DFT results

orthorhombic sodium manganese dioxide, start: r²SCAN; spin-polarised G0W0 from r²SCAN; energy separation from the CBM up to the lowest empty d state in one-shot GW on r2SCAN: 0.00 eV
BaSrFe4O8 (P-31m), start: r²SCAN; spin-polarised G0W0 from r²SCAN; energy separation from the CBM up to the lowest empty d state in one-shot GW on r2SCAN: 0.00 eV
LiRuF6 (R-3), start: r²SCAN; spin-polarised G0W0 from r²SCAN; energy separation from the CBM up to the lowest empty d state in one-shot GW on r2SCAN: 0.00 eV
A-site-ordered perovskite SrCu3Sn4O12, start: r²SCAN; spin-polarised G0W0 from r²SCAN; energy separation from the CBM up to the lowest empty d state in one-shot GW on r2SCAN: 0.76 eV
HfWO4 (I41/amd), start: r²SCAN; spin-polarised G0W0 from r²SCAN; energy separation from the CBM up to the lowest empty d state in one-shot GW on r2SCAN: 0.00 eV
YMoO3 (Pnma), start: r²SCAN; spin-polarised G0W0 from r²SCAN; energy separation from the CBM up to the lowest empty d state in one-shot GW on r2SCAN: 0.00 eV
Ca2TaMoO6 (P2_1/m), start: r²SCAN; spin-polarised G0W0 from r²SCAN; energy separation from the CBM up to the lowest empty d state in one-shot GW on r2SCAN: 0.00 eV
SrV2O5 (Pmmn), start: r²SCAN; spin-polarised G0W0 from r²SCAN; energy separation from the CBM up to the lowest empty d state in one-shot GW on r2SCAN: 0.00 eV